DFT results

Ba2 O1 S3 Sn1 (Immm)
functional: SevenNet-0+D3(BJ) (machine-learned potential)
frequency of the lowest Γ-point optical mode (negative values denote imaginary frequencies): -96.69 cm-1

RuAl3 (P63/mmc)
functional: r²SCAN
C33: 309.2 GPa
C44: 67.34 GPa
Poisson's ratio (Voigt–Reuss–Hill average): 0.268
speed of sound (longitudinal, polycrystalline): 7.287 km s⁻¹
S-wave velocity of the polycrystalline material: 4.101 km s⁻¹
Debye temperature from elastic wave velocities: 548.2 K

Hg5 S1 Se1 Te3 (R3m)
functional: r²SCANh
calculated energy band gap: 0.0 eV

Au1 H2 Rb1 S2 (Pm)
functional: r²SCAN
volume: 22 Å^3/atom

Ba2 O6 Sn1 Ti1 (P4/mmm), under +1.8% shear between [001] and [110]
functional: PBEsol0
calculated energy band gap: 4.9 eV

Al2 Mg3 P4 (C2/c), under an applied pressure of 6 GPa
functional: mTASK
onset of the high-absorption region (α ≥ 10/μm): 4.050 eV
spectral reflectance at 589 nm: 21.30 %
index of refraction at 589 nm: 2.715
extinction coefficient κ (λ = 589 nm): 0.000
index of refraction at 193 nm: 2.879
extinction coefficient κ (λ = 193 nm): 2.643

Fe4 Ga3 Zn1 (R-3m)
functional: r²SCAN
ΔH_f: 0.1 eV per atom

C8H8N2O2 (C2/c), under an applied pressure of 3 GPa
functional: DFT-LDA
calculated E_g^dir: 2.522 eV